At the DFT-r2SCAN level, an O atom (bonded to 1 In and 2 Ga; to 2 In and 1 Ga without the defect; 2.89 Å from the defect) at an O vacancy (charge 0; the missing O was bonded to 1 Ga and 2 Zn; nearest metals Ga at 1.4 Å, Zn at 1.8 Å, Zn at 1.9 Å, Ga at 2.9 Å and Ga at 3.0 Å) in a-InGaZnO₄ model prepared by cooling at 3 K/ps (remark: not checked against measurements; a learned potential made the glass; with the core hole its sign may differ) shows an initial-state ΔBE(O 1s) vs. the O mean in the defect-free film of -0.31 eV and a change in the atom's initial-state O 1s binding energy on introducing the defect of 0.18 eV.